DFT results

Ti5O2 (C2/c), (001) surface, 5.4 Å film by GGA-PBEsol -> WF 3.2 eV